PBEsol on HSE06 geometries gives a substitutional Si impurity at the Ga site next to a substitutional Mg impurity at the Ga site (Si_Ga–Mg_Ga) in β-Ga2O3 (defect charge +1, S = 1/2, Ga positions (4 × O, d_avg = 1.84 Å) and (6 × O, d_avg = 2.00 Å), ~C1 point symmetry) a net spin on all the Ga atoms of -0.02 electrons, a net spin on all the Mg atoms of 0.00 electrons, a net spin on all the O atoms of 1.02 electrons and a net spin on all the Si atoms of 0.00 electrons.